ordered Hf0.5Zr0.5O2 in No. 7, scandium on the hafnium site paired with tantalum on the hafnium site, polar orthorhombic phase, Hf and Zr in alternate (001) planes, charge -1, spin 1/2, about C1 symmetry, nucleus: Ta with 7 O at 2.04 to 2.28 Å, part of the defect and with the most spin by DD-PBE0 on HSE06 geometries (remark: transition-metal guests' couplings missed their lab check; the orbital term is left out, and may be large; the isotropic part lacks core polarization) -> dipolar hyperfine coupling constant of ¹⁸¹Ta (T in A∥ = a_iso + 2T) -75.2 MHz
monoclinic hafnium oxide in No. 14, scandium on the hafnium site paired with tantalum on the hafnium site, charge -1, spin 1/2, about C1 symmetry, nucleus: Ta with 7 O at 2.01 to 2.24 Å, part of the defect and with the most spin by r2SCAN on HSE06 geometries (remark: transition-metal guests' couplings missed their lab check; the orbital term is left out, and may be large; the isotropic part lacks core polarization; in a test radical the isotropic part was over 25% off the all-electron value) -> dipolar hyperfine coupling constant of ¹⁸¹Ta (T in A∥ = a_iso + 2T) -58.8 MHz